At the RPBE on r²SCAN+rVV10 geometries level, a short-circuited TiN(111)/Hf₀.₅Zr₀.₅O₂(001)/TiN(111) capacitor with a polar Pca2_1 film and Ti-terminated electrodes (8-cation-layer single-domain film, chemically ordered alloy, rock-salt TiN electrodes strained to match it, abrupt interfaces, polarization relative to cubic fluorite, O-enriched top interface (1/6 atom added per outermost cation), polarized toward the top electrode) (remark: not checked against measurements; sensitive to spin) shows an out-of-plane internal field E_int in the film (positive if parallel to the polarization) of -1.1 MV/cm. At the PBEsol on HSE06 geometries level, Sc on Al's site next to interstitial N in wurtzite AlN [P63mc] (charge 0, spin 1/2, about Cs symmetry, nucleus: Sc with 6 N at 2.03 to 2.78 Å, part of the defect, 2.08 Å from the atom with the most spin) (remark: transition-metal guests' couplings missed their lab check) shows a Fermi contact hyperfine coupling of ⁴⁵Sc of -10.2 MHz and a b(⁴⁵Sc) (where A∥ = a + 2b) of 0.66 MHz. At the PBEsol at r²SCAN's lattice level, a silicon antisite on the carbon site paired with a silicon antisite on the carbon site in 4H-carborundum (4H polytype, charge state +2, point group Cs) shows an average distance between the defect Si atom and 3 neighboring Si atoms of 2.190 Å. According to r²SCAN ΔSCF on r²SCAN+rVV10 geometries, a surface Hf atom (bonded to 5 O, and to F and C of the adsorbate; 1.4 Å below the adsorbate-free surface's top heavy atom) beside reacted hexafluorobutadiene (split into C4F4 (on Hf and O) and 2 × F (on Hf)) on bare, unpassivated (001) surface of the monoclinic polymorph of HfO₂ (θ = 0.95 nm⁻²) (remark: its lab check passed, but had no case like this; the surface is metastable, as it has a lower form; its calibration, in a metal, may not carry over; other products may be lower; less sure for a transition metal in a compound) has a Hf 4f7/2 core-level binding energy (CLBE, from the surface's pre-adsorption vacuum level, aligned to one measured peak) of 22.39 eV. According to GGA-PBEsol, the band of the Al-O stretch of OH bonded to two Al and Hf (one mode per cell) at the reacting site before the step O-HfCl3* + H2O → O-HfCl2(OH)* + HCl (earlier: HfCl4 binds at O-H and loses Cl as HCl) on hydroxylated α-Al₂O₃(0001) with a bridging OH density of 15.3 nm⁻² (supercell cross-section 1.4 nm²) has an average length of the bonds undergoing the stretching vibration of 1.868 Å. At the harmonic transition-state theory on rev-vdW-DF2 level, cyclo[C(CH₃)CH₂CH₂CHCH]* → MeCpH* + H* on Rh(100) (MeCpH: 1-methylcyclopentadiene) (remark: this method missed its lab check on barriers) shows a log10 k_fwd (s⁻¹) at 200 °C of 11.6, a log10 k_fwd (s⁻¹) at 300 °C of 11.8, a log10 k_fwd (s⁻¹) at 400 °C of 11.9 and a common logarithm of the rate constant of the back reaction in s⁻¹ per site, at 300 °C and unit coverages of 6.6. At the RPBE//r²SCAN+rVV10 level, S-covered Ge(100) at 1.6 S atoms/nm², starting from the clean p(2×2) buckled-dimer surface (1.28 nm^2 surface supercell) (remark: a rebuilt layer, which a real surface needn't reach; r2SCAN+rVV10 missed its lab check on level shifts) shows a vacuum potential energy step change from the unmodified surface, relative to the deep-slab potential of 0.10 eV. According to rev-vdW-DF2, the band of the Si-O stretch of OH bonded to Si (mixed with the bend of OH bonded to Si; motion of the slab's own bonds; the higher in wavenumber of 2 such; 2 modes per cell) at the reacting site after the step Hf-O-H* + SiMe3(NMe2) → Hf-O-SiMe3* + HNMe2 (earlier: HfCl4 binds at O-H and loses Cl as HCl, then H2O replaces the grafted group's Cl with OH, releasing HCl (three times)) on Q³ α-cristobalite SiO₂(101) surface (4.9 SiOH nm⁻²) (supercell cross-section 1.6 nm²) (remark: not checked against measurements; another conformer than in r2SCAN+rVV10; the product may have lower forms) has an IR intensity per cell from the dynamic dipole normal to the surface of 140 km/mol. According to PBEsol ΔSCF on r²SCAN geometries, antimony incorporated on the silicon sublattice paired with tin incorporated on the germanium sublattice in zincblende Si₀.₅Ge₀.₅ (an ordered alloy, charge +1, atom: Sb with 3 Ge at 2.60 Å and 1 Sn at 2.75 Å, part of the defect) (remark: such values missed their lab check, which had only other elements; one k-point can split like atoms by about 0.3 eV) has a Sb 3d BE shift referenced to the antimony-on-silicon defect with charge +1 of -0.09 eV. According to r²SCAN+rVV10, Mo/Al(111) (single adatom, 1.5% biaxial compression) (remark: a lower site may have been missed; functionals disagree on its spin) has a d_min(adatom–Al) at the lowest-energy adsorption site of 2.50 Å, a zad − z_top(clean) at the lowest-energy site of 1.78 Å and an unsigned Hirshfeld spin moment of the adatom in its ground-state adsorption site of 2.86 Bohr magnetons. According to r²SCAN on r²SCAN+rVV10 geometries, a W atom (in C8H19N2OW; bonded to 2 N and O, and to 2 O of the surface) of the adsorbed product of the step O-W(NtBu)2(NMe2)* + H2O → O-W(NtBu)2(OH)* + HNMe2 (earlier: W(NtBu)2(NMe2)2 binds at O-H and loses NMe2 as HNMe2) on a-InGaZnO₄ (6.9 OH/nm²) (θ = 0.86 nm⁻²) (remark: one small patch, and a learned potential made the glass; the surface is metastable, as it has a lower form; the product may have lower forms) has a ground-state q_Bader(W) of 2.67 e, a Bader charge on W in the core-hole state, including the charge of the hole of 2.44 e and a change in adsorbate Bader electron population from the ground state to the core-hole state (overestimates electron transfer) of 0.41. At the GGA-PBEsol level, rock-salt MgO with 4 Sc for Mg and 2 Mg vacancies in 16 formula units (lowest arrangement found, stress-free, space group C2/m, pseudocubic axes a ≤ b ≤ c, single domain at 0 K and fixed strain) (remark: not checked against measurements; r2SCAN+rVV10 misses the rise in permittivity seen in real (Be,Mg)O films) shows a ΔD/(ε0 ΔE) along b between E = ±1 MV/cm of 13.9, a field-induced polarization along b at 1 MV/cm of 1.15 μC/cm2 and an energy storage density at 1 MV/cm along b of 0.57 J/cm³. At the r²SCAN level, the 18 non-hydroxyl O atoms (those within 4 Å of the defect) at an O vacancy holding two H (charge +2; as one H on metal and a hydroxyl; the missing O was bonded to 2 In and 1 Zn; nearest metals Zn at 1.8 Å, In at 2.2 Å, In at 2.5 Å, In at 3.4 Å and In at 3.4 Å) in a-InZnO (In:Zn = 5:1) (remark: not checked against measurements; a learned potential made the glass; without the cell's charged background, about 0.2 eV higher per unit of positive charge) shows an average initial-state O 1s BE shift vs. the same atoms in the defect-free cell of 0.20 eV. According to r²SCAN-D4//ωB97X-D3(BJ), the protonolysis reaction SiH₂I₂(g) + CH₃CH₂OH(g) → SiHI₂OCH₂CH₃(g) + H₂(g) (remark: the same calculation in ωB97M-V missed its lab check on activation energies) has a 298 K activation enthalpy for the singlet channel measured from the separated-reactant asymptote of 94.7 kJ mol⁻¹. At the HSE06 on r²SCAN geometries level, an O atom (bonded to 2 Ga and 1 Zn at 1.87 to 2.02 Å) (the higher in coupling of 2 such) in amorphous Ga-Zn oxide (Ga:Zn = 2:1) (defect-free, quenched sample 8) (remark: such values missed their lab check; a learned potential made the glass) shows a NQCC C_Q for ¹⁷O of 6.40 MHz. At the PBE0-D3(BJ)//ωB97X-D3(BJ) level, the gas-phase silylation ScCp2Cl + Si2H6 → Sc(SiH3)Cp2 + SiH3Cl (remark: not checked against measurements) shows an enthalpy of reaction at 298 K of 108.6 kJ mol⁻¹. At the r²SCAN+rVV10 level, W(CO)₆ on unpassivated GaAs(110) (associative (non-dissociative) adsorption at 0.74 nm⁻²) shows a net Bader charge of the adsorbate of -0.06 e and a vacuum-level change caused by the adsorbate of -0.36 eV. At the r²SCAN level, an O atom (of a hydroxyl; neighbours Zn at 2.20 Å (which has 5 O), In at 2.25 Å (6 O), In at 2.32 Å (5 O), In at 2.46 Å (6 O); H at 0.975 Å; 0.98 Å from the defect) at interstitial H (charge +1; as a hydroxyl; nearest metals Zn at 2.6 Å, In at 2.6 Å, In at 2.7 Å, In at 2.7 Å and In at 2.8 Å) in amorphous mixed oxide of indium, gallium and zinc in the atomic proportions 5:1:3 (remark: not checked against measurements; a learned potential made the glass; without the cell's charged background, about 0.2 eV higher per unit of positive charge; with the core hole its sign may differ) shows an initial-state ΔBE(O 1s) vs. the O mean in the defect-free film of 0.92 eV and an initial-state ΔBE(O 1s) vs. the same atom without the defect of 1.39 eV. According to r²SCAN+rVV10 + transition-state theory with a kT/h prefactor, an O vacancy near the interface of GeO2 on Ge(001) (0.6 Å into the amorphous GeO2 from interface 1, total charge 0, reaction: among the atoms of Ge-Ge + NH3, a step that breaks N-H and forms Ge-H) (remark: one path at one site in one model; a more direct path may be much lower; an end point may not be fully relaxed; not checked against measurements) has a log10 of the ZPE-corrected reverse rate constant in s⁻¹ at 125 °C of 9.7 and a log10 of the ZPE-corrected reverse rate constant in s⁻¹ at 400 °C of 11.2. According to HSE06 (partly with r²SCAN force constants) + T-matrix, Mn on Ga's site in wurtzite GaN [P63mc] (neutral, 4 unpaired electrons) (remark: not checked against measurements; leaves out scattering by the defect's spin or reorientation; from a small supercell, whose images affect the defect strongly) has a f_res,min from the phonon scattering phase shifts, sharp or broad resonance of 3.7 THz. According to harmonic transition-state theory on optB88-vdW//rev-vdW-DF2, cyclo[C(CO)CHCHCHCH]_ad + O_ad → cyclo[C(CO)CCHCHCH]_ad + OH_ad on the (111) surface of Pt (remark: the same calculation in rev-vdW-DF2 missed its lab check on barriers) has a log10 of the site-normalized forward rate constant in s⁻¹ at unit coverages, 200 °C of -1.3, a log10 of the site-normalized forward rate constant in s⁻¹ at unit coverages, 300 °C of 1.4, a log10 of the site-normalized forward rate constant in s⁻¹ at unit coverages, 400 °C of 3.2 and a common logarithm of the rate constant of the back reaction in s⁻¹ per site, at 300 °C and unit coverages of 5.7. At the B2GP-PLYP-D3(BJ)//ωB97X-D3(BJ) level, the gas-phase dissociative ionization e⁻ + Nb(O)HEt2 → NbHEt2⁺ + O + 2 e⁻ (remark: not checked against measurements) shows a thermochemical onset at 0 K of 14.22 eV. According to HSE, the magnesium–vacancy pair in diamond (carbon) (overall spin moment 0 μB when the defect charge is 0, 1 μB when it is -1, metastable arrangement when it is -1) (remark: may be a broken-symmetry spin state) has a mass-weighted atomic displacement between the relaxed 0 and -1 charge states of 0.45 amu^½ Å and a largest shift in atomic position between the relaxed 0 and -1 charge states of 0.05 Å. According to LAK with a full core hole on r²SCAN geometries, an O atom (neighbours Ga at 1.83 Å (which has 4 O), Ga at 1.90 Å (4 O), Zn at 2.00 Å (4 O); 2.4 Å from the defect) at an O vacancy (charge +2; the missing O was bonded to 2 Ga and 1 Zn; nearest metals Ga at 2.3 Å, Zn at 2.4 Å, Ga at 2.6 Å, Ga at 3.5 Å and Ga at 3.6 Å) in amorphous mixed oxide of indium, gallium and zinc in the atomic proportions 1:4:1 (smeared by 1 eV, energy axis anchored to the peak position measured for ZnO) (remark: such values missed their lab check; a learned potential made the glass) has an onset energy of the oxygen K-edge NEXAFS spectrum at the 0.25 Mb level of 532.32 eV, a centroid energy of the O K-edge absorption spectrum between 528 and 548 eV of 538.65 eV, an O K-edge XAS peak position (1st of 4 peaks) of 534.0 eV, an O K-edge absorption peak energy (2nd of 4 peaks) of 538.4 eV, a hν at O K-edge XAS peak 3 of 4 of 542.1 eV and an energy position of peak 4 of 4 in the O K-edge X-ray absorption near-edge structure of 546.5 eV.